Computed values

When Zr replacing Ta (Zr_Ta) in TaLiNa2S4 (P-42m) (substituted fraction x = 1/4) is calculated with r2SCAN, the unit-cell parameter a is 6.887 angstrom, the c lattice constant is 6.112 angstrom, the ⟨d⟩ from the doped site to its 4 NNs is 2.394 angstrom and the per-atom volume change ΔV/V_0 is 0.928 %.
When As substituting for Se (next to 1 Bi and 3 In) in In2BiSe4 (Imma) (1 in 16) is calculated with r2SCAN, the unit-cell parameter a is 8.287 angstrom, the unit-cell parameter b is 8.363 angstrom, the c lattice constant is 11.88 angstrom, the ⟨d⟩ from the doped site to its 4 NNs is 2.719 angstrom and the per-atom volume change ΔV/V_0 is -0.674 %.
We ran r2SCAN on Ga substituting for Cd (site 2 of 2) in AgCd2InS4 (Cm) (1 in 8) and found that its unit-cell parameter a is 15.11 angstrom, its unit-cell parameter b is 4.159 angstrom, its c lattice constant is 7.139 angstrom, its ⟨d⟩ from the doped site to its 4 NNs is 2.344 angstrom and its per-atom volume change ΔV/V_0 is -0.662 %.
When Sb replacing Si (Sb_Si) in wurtzite-derived ZnSiN2 (substituted fraction x = 1/8) is calculated with r2SCAN, the unit-cell parameter a is 5.355 angstrom, the unit-cell parameter b is 6.280 angstrom, the c lattice constant is 5.087 angstrom, the ⟨d⟩ from the doped site to its 4 NNs is 2.054 angstrom and the per-atom volume change ΔV/V_0 is 4.060 %.
We ran r2SCAN on AlZn3Ca (I4mm) and found that its unit-cell parameter a is 4.208 angstrom and its c lattice constant is 10.75 angstrom.
When Ba replacing Ca (Ba_Ca) in orthorhombic TiCaO3 (substituted fraction x = 1/8) is calculated with r2SCAN, the unit-cell parameter a is 5.487 angstrom, the unit-cell parameter b is 7.678 angstrom, the c lattice constant is 5.428 angstrom, the ⟨d⟩ from the doped site to its 8 NNs is 2.693 angstrom and the per-atom volume change ΔV/V_0 is 2.626 %.
When Pb replacing Mo (Pb_Mo) in D019 Ir3Mo (substituted fraction x = 1/6) is calculated with r2SCAN, the unit-cell parameter a is 5.538 angstrom, the c lattice constant is 4.440 angstrom, the ⟨d⟩ from the doped site to its 12 NNs is 2.819 angstrom and the per-atom volume change ΔV/V_0 is 1.971 %.
When ordered In0.5Ga0.5N (Cc) is calculated with r2SCAN, the unit-cell parameter a is 6.760 angstrom, the unit-cell parameter b is 11.63 angstrom and the c lattice constant is 5.431 angstrom.